According to rev-vdW-DF2, the reaction Rh(hfac)(CO)* → Rh(CO)* + hfac* on Rh(100) (hfac: hexafluoroacetylacetonate) has a Rh-O separation at the saddle point for the dissociating bond of 3.46 Å, an absolute value of the transition-state imaginary frequency, frozen slab of 61 cm⁻¹, a net Bader charge on the adsorbate in the activated complex of -1.13 e and a ΔE_ZPE‡ for the forward reaction of -0.01 eV.